Simulation summary

When GaPdHf (P6̄m2, No. 187) is calculated with PBEsol+SOC, the lowest zone-centre optic mode frequency (negative when imaginary) is 95.50 cm-1.

We ran hybrid DFT (HSE06) on SnAg₄Mg (F4̄3m, No. 216) and found that its cell volume per atom is 19.9 Å³/atom.